Computed values

When an In atom (bonded to 5 O at 2.08 to 2.28 Å) in amorphous In-Zn-O with In:Zn = 1:1 (defect-free quenched configuration #5) is calculated with HSE06 on r²SCAN geometries (remark: such values missed their lab check, which had only other elements; a learned potential made the glass), the ¹¹⁵In quadrupolar coupling constant C_Q is 261 MHz. When an In atom (with a share of the trapped electrons; neighbours O at 2.09, 2.11, 2.16 and 2.56 Å; nearest metal In at 2.79 Å; 4.7 Å from the defect) at interstitial H (charge -1; as a hydroxyl; nearest metals Ga at 2.6 Å, In at 2.7 Å, In at 2.9 Å, In at 2.9 Å and Ga at 2.9 Å) in amorphous In-Ga oxide (In:Ga = 1:1) is calculated with LAK on r²SCAN geometries (remark: such values missed their lab check, which had only other elements; a learned potential made the glass; metals trap two of the electrons, and in HSE06 such forms are almost never as stable as charge +1), the ¹¹⁵In quadrupolar coupling constant C_Q is 138 MHz and the quadrupolar asymmetry parameter η_Q is 0.57. When an In atom (bonded to 6 O; 3.80 Å from the defect) at an O vacancy (charge 0; the missing O was bonded to 4 In; nearest metals In at 1.7 Å, In at 2.2 Å, In at 2.3 Å, In at 2.6 Å and In at 3.8 Å) in amorphous-phase In₂O₃ is calculated with HSE06 on r²SCAN geometries (remark: such values missed their lab check, which had only other elements; a learned potential made the glass; it may ionize in a larger cell; includes a lasting rearrangement of the glass), the ¹¹⁵In quadrupolar coupling constant C_Q is 165 MHz. We ran HSE06 on r²SCAN geometries on an In atom (neighbours O at 2.12, 2.14, 2.15, 2.18, 2.30 and 2.33 Å; nearest metal Zn at 2.93 Å; 3.96 Å from the defect) at an O vacancy (charge +2; the missing O was bonded to 4 In; nearest metals In at 2.1 Å, In at 2.2 Å, In at 2.5 Å, In at 2.7 Å and In at 3.0 Å) in a-In–Ga–Zn–O with cation ratio In:Ga:Zn = 10:1:1 (remark: such values missed their lab check, which had only other elements; a learned potential made the glass; includes a lasting rearrangement of the glass; the sign means little, as η is near 1) and found that its ¹¹⁵In quadrupolar coupling constant C_Q is -68 MHz and its quadrupolar asymmetry parameter η_Q is 0.96. When an In atom (bonded to 5 O; 3.35 Å from the defect) at an O vacancy holding two H (charge +2; as one H on metal and a hydroxyl; the missing O was bonded to 2 In and 1 Zn; nearest metals Zn at 1.8 Å, In at 2.2 Å, In at 2.5 Å, In at 3.4 Å and In at 3.4 Å) in amorphous In-Zn-O with In:Zn = 5:1 is calculated with DFT-r2SCAN (remark: such values missed their lab check, which had only other elements; a learned potential made the glass), the ¹¹⁵In quadrupolar coupling constant C_Q is 310 MHz and the quadrupolar asymmetry parameter η_Q is 0.11. We ran HSE06 on r²SCAN geometries on an In atom (bonded to 6 O; 3.58 Å from the defect) at interstitial H (charge +1; as a hydroxyl; nearest metals Ga at 2.4 Å, In at 2.6 Å, In at 2.7 Å, In at 3.4 Å and In at 3.6 Å) in amorphous In-Ga-O with In:Ga = 3:1 (remark: such values missed their lab check, which had only other elements; a learned potential made the glass) and found that its ¹¹⁵In quadrupolar coupling constant C_Q is 329 MHz. When an In atom (bonded to 6 O at 2.14 to 2.26 Å) in amorphous In-Zn oxide (In:Zn = 2:1) (defect-free, quenched sample 4) is calculated with HSE06 on r²SCAN geometries (remark: such values missed their lab check, which had only other elements; a learned potential made the glass), the ¹¹⁵In quadrupolar coupling constant C_Q is 122 MHz. We ran HSE06 on r²SCAN geometries on an In atom (bonded to 6 O at 2.06 to 2.31 Å) in a-In–Ga–Zn–O with cation ratio In:Ga:Zn = 3:1:1 (defect-free quenched configuration #7) (remark: such values missed their lab check, which had only other elements; a learned potential made the glass) and found that its ¹¹⁵In quadrupolar coupling constant C_Q is -148 MHz. When an In atom (bonded to 6 O; 3.21 Å from the defect) at interstitial H (charge -1; as a hydroxyl; nearest metals Ga at 2.5 Å, In at 2.7 Å, In at 2.8 Å, In at 3.2 Å and Ga at 3.2 Å) in a-In–Ga–Zn–O with cation ratio In:Ga:Zn = 1:4:1 is calculated with LAK on r²SCAN geometries (remark: such values missed their lab check, which had only other elements; a learned potential made the glass; metals trap two of the electrons, and in HSE06 such forms are almost never as stable as charge +1), the ¹¹⁵In quadrupolar coupling constant C_Q is 216 MHz. When an In atom (bonded to 6 O; 3.39 Å from the defect) at an O vacancy (charge +2; the missing O was bonded to 3 In; nearest metals In at 2.2 Å, In at 2.3 Å, In at 2.5 Å, In at 3.4 Å and In at 3.4 Å) in amorphous In-Ga-O with In:Ga = 2:1 is calculated with HSE06 on r²SCAN geometries (remark: such values missed their lab check, which had only other elements; a learned potential made the glass), the ¹¹⁵In quadrupolar coupling constant C_Q is 208 MHz. When an In atom (neighbours O at 2.10, 2.14, 2.15, 2.16 and 2.17 Å; nearest metal Zn at 3.14 Å; 3.8 Å from the defect) at interstitial H (charge +1; as a hydroxyl; nearest metals Zn at 2.5 Å, In at 2.6 Å, Zn at 2.7 Å, Ga at 2.9 Å and Zn at 2.9 Å) in a-In–Ga–Zn–O with cation ratio In:Ga:Zn = 2:1:1 is calculated with LAK on r²SCAN geometries (remark: such values missed their lab check, which had only other elements; a learned potential made the glass; includes a lasting rearrangement of the glass), the ¹¹⁵In quadrupolar coupling constant C_Q is 166 MHz and the quadrupolar asymmetry parameter η_Q is 0.61. We ran LAK on r²SCAN geometries on an In atom (bonded to 5 O; 3.42 Å from the defect) at an O vacancy with one H 2.7 Å away (charge -1; as H on metal; the missing O was bonded to 2 In and 2 Zn; the metals nearest to the vacant site are In at 1.7 Å, Zn at 1.9 Å, In at 2.0 Å, Zn at 2.7 Å and Ga at 3.6 Å) in a-In–Ga–Zn–O with cation ratio In:Ga:Zn = 5:1:6 (remark: such values missed their lab check, which had only other elements; a learned potential made the glass; it may ionize in a larger cell; metals trap two of the electrons, and in HSE06 such forms are almost never as stable as charge +1) and found that its ¹¹⁵In quadrupolar coupling constant C_Q is 182 MHz. When an In atom (bonded to 5 O; 3.86 Å from the defect) at an O vacancy (charge +2; the missing O was bonded to 2 Ga and 1 Zn; nearest metals Zn at 2.2 Å, In at 2.5 Å, Ga at 2.7 Å, Ga at 3.0 Å and Zn at 3.2 Å) in a-In–Ga–Zn–O with cation ratio In:Ga:Zn = 2:3:1 is calculated with LAK on r²SCAN geometries (remark: such values missed their lab check, which had only other elements; a learned potential made the glass), the ¹¹⁵In quadrupolar coupling constant C_Q is 350 MHz. When an In atom (bonded to 6 O; 2.50 Å from the defect) at interstitial H (charge +1; as a hydroxyl; nearest metals In at 2.5 Å, In at 2.5 Å, In at 2.6 Å, In at 3.1 Å and Ga at 3.3 Å) in amorphous In-Ga-Zn oxide (In:Ga:Zn = 3:2:1) is calculated with DFT-r2SCAN (remark: such values missed their lab check, which had only other elements; a learned potential made the glass), the ¹¹⁵In quadrupolar coupling constant C_Q is 274 MHz and the quadrupolar asymmetry parameter η_Q is 0.27. We ran DFT-r2SCAN on an In atom (bonded to 4 O and 1 H; to 4 O without the defect; 2.15 Å from the defect) at an O vacancy with one H 2.2 Å away (charge -1; as H on metal; the missing O was bonded to 2 Ga and 1 Zn; the metals nearest to the vacant site are Ga at 1.6 Å, Zn at 1.7 Å, Ga at 2.7 Å, Zn at 3.1 Å and Zn at 3.2 Å) in amorphous In-Ga-Zn oxide (In:Ga:Zn = 1:1:2) (remark: such values missed their lab check, which had only other elements; a learned potential made the glass; metals trap two of the electrons, and in HSE06 such forms are almost never as stable as charge +1; includes a lasting rearrangement of the glass; the sign means little, as η is near 1) and found that its ¹¹⁵In quadrupolar coupling constant C_Q is -211 MHz and its quadrupolar asymmetry parameter η_Q is 0.96. When an In atom (neighbours O at 2.06, 2.15, 2.18, 2.19, 2.20 and 2.29 Å; nearest metal Ga at 3.00 Å; 3.15 Å from the defect) at interstitial H (charge +1; as a hydroxyl; nearest metals Ga at 2.5 Å, Ga at 2.6 Å, Ga at 2.8 Å, Ga at 2.9 Å and In at 3.1 Å) in amorphous In-Ga-O with In:Ga = 1:2 is calculated with DFT-r2SCAN (remark: such values missed their lab check, which had only other elements; a learned potential made the glass; includes a lasting rearrangement of the glass), the ¹¹⁵In quadrupolar coupling constant C_Q is 199 MHz and the quadrupolar asymmetry parameter η_Q is 0.49.